First-principles data

DFT (r2SCAN) predicts that Sr2Zn2Ge (strontium zinc germanide) (C2/m) has an optical absorption per unit volume of a small spherical particle in water between 400 and 700 nm of 22 μm²/μm³ and an optical absorption per unit volume of a small spherical particle in water between 700 and 1350 nm of 6.4 μm²/μm³.
r²SCAN+U shifted to the HSE06 gap gives LiMnV(PO4)2F2 (P1) a threshold energy for direct absorption of 1 per micrometer of 3.22 eV, a calculated offset of the absorption onset above the band gap of 0.15 eV, a threshold energy for direct absorption of 10 per micrometer of 4.17 eV, a 589 nm absorption coefficient due to k-conserving transitions of 0.00 per μm and a theoretical maximum power conversion efficiency of a 0.5 μm thick solar cell from direct absorption of 2.1 %.